Calculated properties

formula & system & theory & remark & interlayer spacing between cation layers 7 and 8 (numbered from the surface with the higher vacuum level) [Å] \\
\hline
unsupported 8-cation-layer Hf$_{0.5}$Zr$_{0.5}$O$_{2}$ (011) slab cleaved from the monoclinic P21/c phase & Hf and Zr alternating plane by plane, 1 surface O swapped for 2 Cl apiece on each side of a cell of area 38 Å² & r²SCAN+rVV10 & not checked against measurements & 1.473 \\